Simulation summary

P42/nmc-phase Hf0.5Zr0.5O2 (tetragonal), clamped to the polar phase's (011) plane at -3% biaxial strain, in its own lowest orientation, one quasi-random Hf16Zr16O64 cell | HSE06 on r²SCAN+rVV10 geometries (remark: the same calculation in r2SCAN+rVV10 missed its lab check; the tetragonal cell is distorted, and is tetragonal only on average) | total energy difference with respect to the Pca2_1 ferroelectric film: -73.8 meV per formula unit
clean Ru(0001), band of the rock of CH2 bonded to three Ru (mixed with the wag of CH2 bonded to three Ru; one mode per cell) at the reacting site after the step Me* → CH2* + H* (earlier: Me is adsorbed alone), 1.0 nm² cell | DFT-PBEsol (remark: not checked against measurements; the product may have lower forms) | surface-normal component of the infrared intensity per cell: 0.5 km/mol
rhombohedral LaAlO3 in R-3c, Mg on Al's site next to interstitial H, charge 0, atom: O with 1 H at 0.99 Å, 1 Al at 1.90 Å, 1 Mg at 2.10 Å and 4 La at 2.56 to 2.98 Å, 1.0 Å from the defect | r²SCAN ΔSCF (remark: such values missed their lab check) | O 1s XPS chemical shift relative to the defect-free host: 2.19 eV | initial-state contribution to the O 1s core-level shift relative to the perfect crystal: 1.61 eV | core-hole screening component of the oxygen 1s XPS chemical shift vs. the defect-free crystal: 0.58 eV
bare Si(100), with buckled dimers (p(2×2)), one impact of a neutral 25 eV Cl atom, incident along the normal, on a line that passes 1.79 Å from Si at the top and 0.84 Å from Si 1.4 Å below the top, slab at 0 K, at the moment of the greatest force on the projectile | r²SCAN molecular dynamics (remark: one trajectory, not a mean) | force on the bombarding species: 27.6 eV/Å | projectile–nearest Si distance: 1.60 Å | height of the topmost host atom minus that of the projectile: 0.35 Å | projectile KE: 14.66 eV
indium gallium zinc oxide in P2/m, Rh_Ga, Ga and Zn ordered in rows, charge -1, spin 1/2, about Cs symmetry, nucleus: O with 2 Zn at 1.92 Å, 1 Ga at 1.96 Å and 1 Rh at 2.25 Å, 2.25 Å from the atom with the most spin | DD-PBE0 on HSE06 geometries | isotropic part of the ¹⁷O hyperfine tensor: -71.7 MHz | ¹⁷O dipolar hyperfine coupling T (A∥ = a_iso + 2T): -14.3 MHz | eQV_zz/h at the ¹⁷O nucleus: -0.64 MHz | Voronoi spin population of the atom: 0.088 electrons
a-SiO2 (normal density, bond-switching model), one Xe atom, at one cell's bottleneck, in a ring of 10 Si and 10 O atoms, centred 2.56 Å from the nearest atom of the undisturbed glass, closest contact Xe to O 2.92 Å | PBE0-D3(BJ) on r²SCAN+rVV10 geometries (remark: not checked against measurements; the glass is a bond-switching model) | activation energy of permeability (peak of the lowest-barrier path across the glass, gas-phase reference): 1.24 eV | Ea for diffusion (highest transition state on the easiest route through the glass vs. the most stable site): 1.54 eV
beta-gallium sesquioxide in C2/m, Li_Ga-V_O associate, on the Ga site with 6 O neighbours at a mean 2.00 Å and the O site with 3 Ga neighbours at a mean 1.87 Å, net spin 1 μB at charge -1 and 0 μB at charge -2, in a metastable form at charge -1 | DD-r²SCAN (remark: one charge is never the lowest (negative U); the host also self-traps holes; such barriers missed their lab check, and real ones can be far lower) | classical barrier to hole trapping by the defect in charge state -2, from configuration-coordinate curves: 1.18 eV | Marcus-theory energy barrier to hole capture, initial charge -2: 0.62 eV
GaN (P63mc) with Sb on 2.78% of the N sites (1.2×10²¹ cm⁻³), periodic array of neutral dopants, at the undoped r2SCAN lattice, no spin-orbit coupling | DFT (r2SCAN) (remark: not checked against measurements) | theoretical Ē_IB − E_VBM of the lowest in-gap impurity band: 0.69 eV | theoretical low-energy edge of the first impurity band in the forbidden gap, referenced to the valence band edge: 0.37 eV | theoretical top of the lowest impurity band in the gap above the valence band edge: 1.29 eV | electron filling of the lowest impurity band in the bandgap: 100 % | Sb weight of the lowest impurity band in the band gap: 37 % | percentage of the lowest in-gap impurity band on the neighbors of Sb: 18 %
monoclinic zirconium(IV) oxide, Se_O, charge +3, spin 1/2, on the O site with 3 Zr at a mean 2.09 Å, about C1 symmetry, nucleus: Zr with 7 O at 2.03 to 2.30 Å and 1 Se at 3.54 Å, 3.54 Å from the atom with the most spin | hybrid DFT (HSE06) (remark: this charge is never the stable one) | Voronoi spin population of the atom: 0.004 electrons | net s-electron spin within the atom's projector augmented-wave sphere: 0.001 electrons | site-projected net spin of p character (PAW sphere): 0.001 electrons | d-orbital spin population in the atom's PAW sphere: 0.002 electrons
amorphous InGaO_x (In/Ga = 1/5), O atom (bonded to 2 In and 1 Ga at 1.92 to 2.05 Å), defect-free, quenched sample 7 | r²SCAN with semicore states (remark: such values missed their lab check; a learned potential made the glass) | ¹⁷O C_Q: 5.91 MHz
gas-phase formation of SiH4 and AlH2Br from SiH3Br and AlH3 via ligand exchange | PW6B95-D3(BJ)//ωB97X-D3(BJ) (remark: not checked against measurements) | heat of reaction ΔH at 298 K: -78.7 kJ/mol
oxygen-deficient tetragonal ZrO2 (P42/nmc), 1.56% of O sites vacant with no charge compensation, clamped to the polar phase's (001) plane at 0% biaxial strain, in its own lowest orientation, Zr32O63 cell | HSE06 on r²SCAN+rVV10 geometries (remark: not checked against measurements) | highest occupied electronic level measured from that of the polar Pca2_1 film, with energies lined up at the anions: 0.20 eV | lowest unoccupied level relative to that of the polar Pca21 film, aligned at the anions: 0.15 eV
V_O in a-In-Ga-Zn-O (In:Ga:Zn = 10:1:1) | DD-PBE0 (remark: a learned potential made the glass; not checked against measurements) | σEm,LR over samples, from the deepest site, q = +2: 0.23 eV
amorphous GaZnO_x (Ga/Zn = 1/1), O atom (of a hydroxyl; neighbours Ga at 1.92 Å (which has 4 O), Ga at 1.95 Å (4 O); H at 0.974 Å; 0.97 Å from the defect) at an O vacancy holding two H (charge +2; as one H on metal and a hydroxyl; the missing O was bonded to 2 Ga and 1 Zn; nearest metals Ga at 1.9 Å, Ga at 1.9 Å, Ga at 3.5 Å, Zn at 3.8 Å and Ga at 3.8 Å) | LAK ΔSCF on r²SCAN geometries (remark: a learned potential made the glass; includes a lasting rearrangement of the glass; without the cell's charged background, about 0.2 eV higher per unit of positive charge) | core-electron binding energy shift ΔCEBE of O 1s from the O mean in the defect-free film: 2.01 eV
H_i near the SiO2/Si0.5Ge0.5(001) interface, Si0.5Ge0.5 coherently strained to Si, 0.4 Å into the amorphous SiO2 from interface 2, bonded to 1 Si at charge +1, bonded to 1 Si at charge -1 | hybrid DFT (HSE06) (remark: one site in one model) | net spin magnetic moment in charge state -1: 0.00 μB | H–Si bond length, the shortest bond of the H atom, in charge state -1: 1.554 Å | IAO charge of the H atom, charge state -1: -0.21 e
luzonite Ga3AlAs4 in P-43m, Br on As's site, an ordered alloy | hybrid DFT (HSE06) | d_min(Br–Al), q = +2: 2.58 Å | displacement of Br from the lattice site in charge state +2: 0.04 Å | d_min(Br–Al), q = 0: 2.50 Å | displacement of Br from the lattice site in charge state 0: 0.08 Å
interstitial Au in amorphous SiO2, mean over cells' lowest sites | r²SCAN+rVV10 on r²SCAN geometries (remark: not checked against measurements; a learned potential made the glass) | transition level ε(1+/0) measured from the VBM: 3.26 eV | transition level ε(0/1-) measured from the VBM: 3.88 eV
amorphous In-Ga oxide (In:Ga = 1:2), Ga atom (bonded to 5 O; 3.49 Å from the defect) at an O vacancy holding one H (charge +1; as H on metal; the missing O was bonded to 2 In and 1 Ga; nearest metals Ga at 1.7 Å, In at 2.1 Å, In at 2.3 Å, Ga at 3.4 Å and Ga at 3.5 Å) | DFT (r2SCAN) (remark: not checked against measurements; a learned potential made the glass; without the cell's charged background, about 0.2 eV higher per unit of positive charge; with the core hole its sign may differ) | initial-state ΔBE(Ga 1s) vs. the Ga mean in the defect-free film: 0.25 eV | ΔEB(Ga 1s, initial state) with respect to the same site in the defect-free cell: 0.19 eV
aqueous-phase Si-H bond rupture in the silicon model SiH2(SiH3)-H by H3O⁺-driven acid hydrolysis, 3 further explicit waters, etchant at 1 mol/L, direct path with no adduct | ωB97M-V/SMD//B3LYP-D4 (remark: this method missed its lab check; probably too high, as the hydronium must stay beside the bond) | gas-phase electronic term ΔE‡_gas of the Gibbs energy of activation at 25 °C: 65.2 kJ/mol | contribution of implicit solvation to the free energy of activation at 25 °C: 13.0 kJ/mol | ZPE contribution to ΔG‡ at 25 °C: 5.0 kJ/mol | thermal enthalpy term ΔH‡_therm of the Gibbs energy of activation at 25 °C: -3.8 kJ/mol | entropic component of the activation free energy (−TΔS, 25 °C): 54.6 kJ/mol
amorphous As2Se3, reaction As-As + HF → As-F + H-As of one molecule with one As-As bond, at one 2.57 Å bond picked for a low transition state, with the attacked As bonded to 2 Se and 1 As, and the leaving As to 2 Se and 1 As at angles of 93° and 104° to the bond | r²SCAN on r²SCAN+rVV10 geometries (remark: the same calculation in r2SCAN+rVV10 missed its lab check on reaction energies; a learned potential made the glass) | reaction energy relative to the gas-phase molecule and the pristine glass (negative = exothermic): 0.34 eV
amorphous Ta2O5 with 4.7 OH groups/nm², C atom (in C7H12HfNO; bonded to H, 2 C and Hf; one of 5 alike) of the adsorbed product of the step O-Hf(C5H5)(NMe2)2* + H2O → O-Hf(C5H5)(NMe2)(OH)* + HNMe2 (earlier: HfCp(NMe2)3 binds at O-H and loses NMe2 as HNMe2), coverage 0.79 per nm² | r²SCAN ΔSCF on r²SCAN+rVV10 geometries (remark: not checked against measurements; one small patch, and a learned potential made the glass; the surface is metastable, as it has a lower form; the product may have lower forms) | C 1s core-level shift (CLS) referenced to the C atom with H, 2 C and Hf neighbors in an isolated HfCp(NMe2)3 molecule: -0.48 eV | initial-state part of the C 1s shift (relative to C bonded to H, 2 C and Hf in gaseous HfCp(NMe2)3): 0.39 eV | ΔBE_fs(C 1s) relative to C bonded to H, 2 C and Hf in gas-phase HfCp(NMe2)3: -0.87 eV
hydroxylated h-La2O3(0001) with 10.0 OH nm⁻², C atom (in C9H24HfN3; bonded to 3 H and C; one of 3 alike) of the adsorbed product of the step O-H* + Hf(NEtMe)4 → O-Hf(NEtMe)3* + HNEtMe, coverage 0.83 per nm² | HSE06 ΔSCF on r²SCAN+rVV10 geometries (remark: its lab check passed, but had no case like this; one of several forms of this termination; the surface is metastable, as it has a lower form; the product may have lower forms; a little less sure, as it converged slowly) | C 1s BE (vs. E_vac of the adsorbate-free surface, one-point calibration to experiment): 288.89 eV
Ru2Al3 in I4/mmm, freestanding nanowire (growth direction [110], diameter 1.09 nm), 30 atoms per repeat, as Al18Ru12, 300 K, current along the wire | PBEsol + non-self-consistent spin-orbit coupling on rescaled r²SCAN geometries (remark: not checked against measurements; functionals differ widely on its moments; its moments gain little, and may vanish with more k-points) | G_ball: 4.96 G₀ | ballistic electrical conductance divided by cross-section area: 0.414 ×10¹⁵ S/m² | ballistic conductance per area normalized to the bulk value: 0.811 | conductivity relative to bulk at the same constant relaxation time: 0.359
alpha-aluminum(III) oxide in R-3c, Y_Al-V_O associate, charge +2 | DFT (r2SCAN) (remark: such values missed their lab check) | defect-induced change in the 1s binding energy of one oxygen atom 3.1 Å from the center of the defect (initial-state model, relative to the perfect crystal): 0.42 eV | defect-induced change in the 1s binding energy of one oxygen atom 3.2 Å from the center of the defect (initial-state model, relative to the perfect crystal): 1.19 eV | initial-state ΔEB(O 1s), defective minus perfect crystal, for a single atom 3.6 Å from the defect centre (lower signed value of 2 site types there): 0.31 eV | initial-state chemical shift of the oxygen 1s binding energy, referenced to the perfect lattice, for the atom with the higher value of 2 distinct kinds lying 3.6 Å from the centre of the defect: 1.01 eV | initial-state ΔEB(O 1s), defective minus perfect crystal, for a single atom 3.7 Å from the defect centre (lower signed value of 2 site types there): 1.06 eV | initial-state chemical shift of the oxygen 1s binding energy, referenced to the perfect lattice, for the atom with the higher value of 2 distinct kinds lying 3.7 Å from the centre of the defect: 1.14 eV
ZnF2(110) with one added ZnF2 unit, reaction Zn* + 2 F* + 2 PMe3(g) → ZnF2(PMe3)2(g) at the added Zn atom (originally bonded to 5 F), 1.65 nm² cell | rev-vdW-DF2//r²SCAN+rVV10 (remark: not checked against measurements) | net reaction energy per atom removed: 0.04 eV
the gas-phase protolysis Mo((CH3)3CN)2Cl2 + HCOOH → Mo((CH3)3CN)2(HCOO)Cl + HCl | r²SCAN-D4//ωB97X-D3(BJ) (remark: the same calculation in ωB97M-V missed its lab check on transition metals' reaction enthalpies) | heat of reaction ΔH at 298 K: 21.9 kJ/mol
Ba-doped rock-salt SrO (8 Ba replacing Sr in 16 formula units), one quasi-random cell, stress-free, space group P1, pseudocubic axes a ≤ b ≤ c | DFT-PBEsol (remark: not checked against measurements; includes local shifts around the defects) | average Sr polar off-centering along a: 0.004 Å | average polar shift of Sr in the b direction: 0.004 Å | average Sr polar off-centering along c: 0.003 Å | ionic polarization calculated from formal charges: 0.8 μC/cm²
diamond (carbon), Se_C, charge +1, spin 1/2, about Cs symmetry | PBEsol on HSE06 geometries | spin population summed over all C atoms: 0.77 electrons | spin population summed over all Se atoms: 0.23 electrons
4H-carborundum in P6_3mc, Cl_C-Sc_Si associate, 4H polytype, charge +2, on the C site with 4 Si at 1.89 Å and the Si site with 4 C at 1.88 to 1.89 Å, atom: Sc with 4 C at 2.06 to 2.33 Å, 1 Cl at 2.49 Å and 3 Si at 2.66 to 2.67 Å, part of the defect | r²SCAN ΔSCF (remark: such values missed their lab check, which had only other elements) | Sc 2p XPS chemical shift vs. Sc on the Si site (q = -1): 1.05 eV | initial-state contribution to the Sc 2p core-level shift relative to substitutional Sc on the Si site in charge state -1: 1.09 eV | final-state screening term in ΔEB(Sc 2p) relative to Sc_Si(q = -1): -0.04 eV
gas-phase dissociative electron attachment e⁻ + HfCl4(NCMe) → HfCl3(NCMe)⁻ + Cl, NCMe: acetonitrile | B2GP-PLYP-D3(BJ)//ωB97X-D3(BJ) (remark: not checked against measurements) | thermodynamic energy threshold E_thr at 0 K: 2.00 eV
H-covered Si0.5Ge0.5(100) surface (2×1, 1 H on each dimer atom), etch step H2O2(g) → H2O (near the surface, with no covalent bond to it) + O (on a further Ge and a further Si), with the surface's Ge-Si parted (the first reaction of H2O2 near the Si-Ge dimer bond of (*GeH)(*Si)2SiH), near the site: one Ge that starts bonded to H at 1.54, Si at 2.40, Si at 2.46 and Ge at 2.44 Å, 1.22 nm² cell | r²SCAN+rVV10 (remark: its k-points omit Γ, so the gap may be too wide; one random arrangement of the alloy) | theoretical HOMO–LUMO gap of the thin slab before the step, including surface states: 1.68 eV | theoretical band gap of the thin slab at the transition state, including surface states: 0.93 eV | theoretical electronic band gap of the product-adsorbed thin slab, with surface states included: 1.67 eV
BN in F-43m, C on B's site, charge -1, Cs symmetry, atom: the defect's C, with 3 N and 1 B as neighbours | PBEsol at r²SCAN's lattice | highest local vibrational mode (LVM) frequency with only this atom allowed to move: 1009 cm^-1